{"compound": "BaBi4O12Sr", "space_group": "P2/m", "method": "GGA-PBEsol", "formation energy per atom [eV atom⁻¹]": -1.4}
{"compound": "Ge4S2SeTe", "space_group": "Cm", "method": "PET-OMat-S (machine-learned potential)", "remark": "doubtful: it includes the strain energy of another functional's geometry", "formation energy per atom [eV atom⁻¹]": -0.2}
{"compound": "Ga2SeTe", "space_group": "Fmmm", "system": "(001) biaxial strain, ε_∥ = +1%, ε_⊥ = 0", "method": "GGA-PBE", "average nearest-neighbor distance [Å]": 2.736, "minimum distance from Ga to its nearest neighbors [Å]": 2.477, "d_max from Ga to its first coordination shell [Å]": 3.438}
{"compound": "Ga2Hf3W3", "space_group": "R32", "method": "PET-OMat-S (machine-learned potential)", "formation energy per atom [eV atom⁻¹]": 0.0}